First-principles data

DFT-LDA run on Sn3MgO4 (space group Amm2) finished: lowest optical phonon at the zone centre (negative if imaginary) = 74.69 cm⁻¹
HSE06 hybrid DFT run on rhombohedral InAl3AsSb3 (space group R3m, no. 160) finished: bulk modulus = 57 GPa
PET-OMat-S (machine-learned potential) run on tetragonal CaTiAu2Ge (space group I-4m2, no. 119) finished: shear modulus (Hill average) = 30.29 GPa, Young's modulus (Hill average) = 81.42 GPa, elastic constant C11 = 114.3 GPa, elastic constant C12 = 76.33 GPa, elastic constant C13 = 72.06 GPa, elastic constant C33 = 114.1 GPa
r2SCAN meta-GGA run on BaCaBi2O4I2 (space group Amm2), +3% biaxial strain in the (001) plane finished: lowest optical phonon at the zone centre (negative if imaginary) = 40.56 cm⁻¹, mean electronic relative permittivity = 4.538, long-wavelength refractive index (mean over directions) = 2.130